Calculated properties

1. baddeleyite-type hafnium dioxide, substitutional Nb impurity at the Hf site, charge state +1, free-carrier scattering neglected, defect concentration 1 × 10²⁰ cm⁻³, directionally averaged: PBEsol (partly with r2SCAN force constants) + T-matrix and Boltzmann transport (remark: the same calculation in r2SCAN missed its lab check on dopants that give free carriers; the defect's scattering is probably a little low; the host's anharmonic force constants fit less well than usual) lattice thermal conductivity reduction at 300 K 4.7 %, additional thermal resistivity at 300 K 3.8 m K/kW
2. 4H-carborundum, substitutional Ir impurity at the C site, 4H, C(k) site, q = +1, defect concentration 1×10²⁰ cm⁻³, free-carrier scattering neglected, directionally averaged: r2SCAN + T-matrix and Boltzmann transport (remark: this method missed its lab check on dopants that give free carriers; the defect's scattering is probably a little low) lattice thermal conductivity reduction at 300 K 69 %, additional thermal resistivity at 300 K 5.1 m K/kW
3. rutile stannic oxide in P4$_2$/mnm, vacant O lattice site, charge state +2, free-carrier scattering neglected, defect concentration 1 × 10²⁰ cm⁻³, directionally averaged: r2SCAN + T-matrix and Boltzmann transport (remark: this method missed its lab check on dopants that give free carriers; the defect's scattering is probably a little low; a lower structure may have been missed; this charge state may not be the stable one) lattice thermal conductivity reduction at 300 K 28 %, additional thermal resistivity at 300 K 8.3 m K/kW
4. beta-trisilicon tetranitride, substitutional Nb impurity at the Si site, charge state +1, free-carrier scattering neglected, defect concentration 1 × 10²⁰ cm⁻³, directionally averaged: r2SCAN + T-matrix and Boltzmann transport (remark: this method missed its lab check on dopants that give free carriers; the defect's scattering is probably a little low; may not be converged in the phonon mesh; this method makes the pure crystal's conductivity far too high; a defect's relative effect may be much too large) lattice thermal conductivity reduction at 300 K 63 %
5. wurtzite GaN in P63mc, Ti on Ga's site, charge +1, no free-carrier scattering, 1e20 defects/cm³, averaged over directions: PBEsol (partly with r2SCAN force constants) + T-matrix and Boltzmann transport (remark: the same calculation in r2SCAN missed its lab check on dopants that give free carriers; the defect's scattering is probably a little low; from a small supercell, whose images affect the defect strongly) lattice thermal conductivity reduction at 300 K 25 %, additional thermal resistivity at 300 K 1.5 m K/kW
6. sapphire (aluminium oxide), substitutional Zn impurity at the Al site, charge state -1, free-carrier scattering neglected, defect concentration 1 × 10²⁰ cm⁻³, directionally averaged: PBEsol (partly with r2SCAN force constants) + T-matrix and Boltzmann transport (remark: the same calculation in r2SCAN missed its lab check on dopants that give free carriers; the defect's scattering is probably a little low) lattice thermal conductivity reduction at 300 K 20 %, additional thermal resistivity at 300 K 6.7 m K/kW
7. BN (boron nitride) in F$\bar{4}$3m, substitutional Co impurity at the B site, q = -1, S = 3/2, without phonon–carrier scattering, n$_{def}$ = 1×10²⁰ cm⁻³: PBEsol (partly with r2SCAN force constants) + T-matrix and Boltzmann transport (remark: the same calculation in r2SCAN missed its lab check on dopants that give free carriers; the defect's scattering is probably a little low; leaves out scattering by the defect's spin or reorientation) lattice thermal conductivity reduction at 300 K 59 %, additional thermal resistivity at 300 K 1.6 m K/kW
8. zinc-blende AlP in F-43m, Na on Al's site, charge -2, no free-carrier scattering, 1e20 defects/cm³: HSE06 (partly with r2SCAN force constants) + T-matrix and Boltzmann transport (remark: the same calculation in r2SCAN missed its lab check on dopants that give free carriers; the defect's scattering is probably a little low) lattice thermal conductivity reduction at 300 K 57 %, additional thermal resistivity at 300 K 12 m K/kW